HSE06+D3(BJ) predicts that a near-interface hydrogen interstitial in a-HfO₂/ML-WS₂ (0.4 Å into the monolayer WS2 from interface 1, bonded to 1 O at charge +1, bonded to 1 Hf at charge -1) (remark: one site in one model; a metastable level; its depth differs with its charge; this method missed its lab check; includes rebonding) has a vertical transition level ε_v(0 → -1) above the monolayer WS₂ valence band maximum of 1.99 eV, a relaxation energy after the vertical transition from charge 0 to -1 of 1.35 eV and a configuration coordinate displacement ΔQ for the 0/-1 transition of 9.4 amu^½ Å.
LAK on r2SCAN geometries predicts that an O atom (bonded to 2 Ga and 1 Zn; 3.02 Å from the defect) at interstitial H (charge -1; as a hydroxyl; nearest metals Zn at 2.5 Å, Ga at 2.5 Å, Zn at 2.6 Å, Ga at 2.7 Å and Zn at 2.8 Å) in amorphous InGaZnO_x (In/Ga/Zn molar ratio 1/1/2) (remark: such values missed their lab check; a learned potential made the glass; metals trap two of the electrons, and in HSE06 such forms are almost never as stable as charge +1; includes a lasting rearrangement of the glass) has an electric quadrupole coupling constant C_Q of the O-17 nucleus of 3.41 MHz.
r2SCAN ΔSCF on r2SCAN+rVV10 geometries predicts that an N atom (in C5H16NSi2; bonded to H and 2 Si, and to Al of the surface) of reacted SiMe3(NHSiMe3) (split into C5H16NSi2 (on Al and N) and CH3 (on Al)) on bare AlN(101̄0) surface (coverage 0.59 per nm²) (remark: not checked against measurements; other products may be lower) has a N 1s core-electron binding-energy shift relative to N with H and 2 Si neighbours in gas-phase SiMe3(NHSiMe3) of 0.87 eV, an initial-state part of the N 1s shift (relative to N bonded to H and 2 Si in gaseous SiMe3(NHSiMe3)) of 2.17 eV and a final-state (screening) part of the N 1s shift (relative to N bonded to H and 2 Si in gaseous SiMe3(NHSiMe3)) of -1.30 eV.
ωB97M-V/SMD//B3LYP-D4 predicts that the AlSb model cluster Al(OH)₂(H₂O)-SbH₂ at the first transition state of its aluminum–antimony bond cleavage by HF in aqueous medium (3 further explicit waters, etchant at 1 mol/L, a path on which the metal first binds the new group; at this point: Al-F forms and H transfer) has a WBI of the forming Al–F bond of 0.17.
r2SCAN+rVV10 predicts that the reaction GaCH3(g) + H* → GaH(CH3)* (insertion in a surface bond) at a surface N atom on H-terminated InN(0001̄) (H on three top atoms in four, 1.30 nm² cell) has a Bader atomic charge Q(N) of the reacting atom in the transition-state structure of -1.41 e, a Bader atomic charge Q(H) of the reacting atom in the transition-state structure of -0.03 e and a Bader atomic charge Q(Ga) of the reacting atom in the transition-state structure of 0.95 e.
r2SCAN meta-GGA gives an O atom (bonded to 1 Ga and 2 Zn; to 1 Ga and 3 Zn without the defect; 2.89 Å from the defect) at interstitial H (charge +1; as a hydroxyl; nearest metals Ga at 2.3 Å, Zn at 2.3 Å, Zn at 2.7 Å, Ga at 2.8 Å and In at 3.0 Å) in low-density amorphous structure of InGaZnO₄ at 5.53 grams per cubic centimetre (remark: such values missed their lab check; a learned potential made the glass) an electric quadrupole coupling constant C_Q of the O-17 nucleus of 4.52 MHz and an asymmetry parameter η of the electric field gradient tensor of 0.78.
r2SCAN+rVV10 gives the reaction In(SCH3)* + CH3SH(g) → In(SCH3)2* + H* (on O) at a top In atom (originally bonded to 5 O) on bare bixbyite In₂O₃(111) surface (1.78 nm² cell) (remark: not checked against measurements; a state may be metastable) a ΔE of ligand uptake of -1.12 eV.
r2SCAN meta-GGA predicts that scandium incorporated on the yttrium sublattice in C-type Y₂O₃ (on the Y site with 6 O neighbours at a mean 2.28 Å, net spin 0 μB at charge 0 and 1 μB at charge -1) has a configuration coordinate displacement ΔQ for the 0/-1 transition of 2.78 amu^½ Å and a largest single-atom relaxation between charge states 0 and -1 of 0.13 angstrom.
PBEsol on HSE06+D3(BJ) geometries gives an S vacancy with added 2 F (charge 0; 0.8 Å into the monolayer MoS2 from the interface; nearest its centre are F at 1.6 Å, S at 2.2 Å and S at 2.3 Å) in a stack of a-SiO₂/1L-MoS₂ heterostructure (remark: atoms' shifts narrowly missed their lab check; one small model of the interface) a change in initial-state S 2p binding energy caused by the defect at one atom 2.2 Å from its centre of 0.13 eV, a change in initial-state S 2p binding energy caused by the defect at one atom 2.3 Å from its centre of 0.13 eV, a change in initial-state Mo 3d binding energy caused by the defect at one atom 2.7 Å from its centre of 0.45 eV, a change in initial-state Mo 3d binding energy caused by the defect at one atom 2.9 Å from its centre of 0.40 eV, a change in initial-state Mo 3d binding energy caused by the defect at one atom 3.3 Å from its centre of 0.09 eV and a change in initial-state O 1s binding energy caused by the defect at one atom 3.3 Å from its centre of -0.24 eV.
B2GP-PLYP-D3(BJ)//ωB97X-D3(BJ) gives the isolated-molecule dissociation Mn(OH)(acac) → Mn(OH) + acac (acac: acetylacetonato) (remark: not checked against measurements) a bond dissociation energy at 0 K of 4.58 eV.
r2SCAN ΔSCF on r2SCAN+rVV10 geometries predicts that a C atom (bonded to 3 H and C; one of 2 alike) of intact adsorbed acetylacetone (enol) on Ir(111)-(2×2)-O (θ = 1/4, fcc sites) (coverage 0.98 per nm²) (remark: not checked against measurements; a bond of the surface opens) has a core-level C 1s binding-energy shift (relative to C bonded to 3 H and C in gaseous Hacac, a mean over 2 such atoms, after adding the adsorbate-free surface's work function) of -1.22 eV, an initial-state part of the C 1s shift (relative to C bonded to 3 H and C in gaseous Hacac, a mean over 2 such atoms, after adding the adsorbate-free surface's work function) of 0.58 eV and a final-state (screening) part of the C 1s shift (relative to C bonded to 3 H and C in gaseous Hacac, a mean over 2 such atoms, after adding the adsorbate-free surface's work function) of -1.80 eV.
ωB97X-D3(BJ) predicts that the gas-phase ligand exchange HfI4 + In(CH3)3 → Hf(CH3)I3 + In(CH3)2I has a d(Hf-I) for the reacting bond of reactant 1 of 2.64 angstrom, a Mayer bond order of the reacting Hf-I bond in the first reactant of 1.26, a Hirshfeld atomic charge on hafnium in reactant 1 of 0.39 e, a d(In–C) of the reacting bond in the second reactant of 2.15 angstrom, a Mayer bond order of the reacting In-C bond in the second reactant of 1.03 and a Hirshfeld charge at the In center of the second reactant of 0.60 e.
BEEF-vdW on rev-vdW-DF2 geometries gives an ordered monolayer of the alcohol C4H10O (R-OH → RO* + H*, R = butyl, H* on a surface anion) on bare rutile TiO2(110) (remark: not checked against measurements; sensitive to the slab's thickness; a small difference, which magnifies errors; at one density or more, not every molecule is bonded to the surface; at one density or more, protons moved, so the layer isn't quite the equation's product) an incremental reaction energy per added molecule (3.49 → 5.23 nm⁻², negative if exothermic) of -0.5 eV.
RPBE on rescaled r2SCAN geometries predicts that interstitial I in Ni2Al3 (P-3m1) (another low site, I next to 6 Al and 4 Ni, host Al/Ni displaced off the lattice sites, 0.71 Å from the nearest ideal Al site) (remark: not checked against measurements; the lowest interstitial has a host atom off its site, which may take a high barrier to reach) has a ΔE without ZPE vs. the lowest-energy r2SCAN site (I next to 6 Ni and 6 Al, host Al off-lattice) of -0.02 eV.
rev-vdW-DF2//r2SCAN+rVV10 gives the reaction O-ZnCl* + H2O → O-Zn(OH)* + HCl (co-reactant's ligand exchange; following O-H* + ZnCl2 → O-ZnCl* + HCl; the grafted Zn is bonded to one O and one OH of the surface) on α-cristobalite SiO₂(101) with a single-silanol density of 4.9 nm⁻² (1.63 nm² cell) (remark: not checked against measurements) a pre-reaction adsorption energy (negative = energetically favorable) of -0.92 eV, an energy of the separated products relative to the separated reactants of 0.76 eV, a final-state energy with the by-product desorbed, referenced to the isolated reactants (best site found) of 0.64 eV, a ΔE_rxn from separated reactants to products still adsorbed on the surface of 0.33 eV and a volatile by-product desorption energy of 0.43 eV.
HISS gives the carbon-chlorine pair (Cᵢ–Cl_C) in 4H-SiC (P6₃mc) (on the hexagonal site of C, net spin 1 μB at charge 0 and 0 μB at charge -1) (remark: it has rearranged away from the named sites; such barriers missed their lab check, and real ones can be far lower) a classical electron capture barrier at charge 0 from the configuration coordinate diagram of 0.01 eV and an activation barrier for capture of an electron at charge 0, Marcus model of 0.01 eV.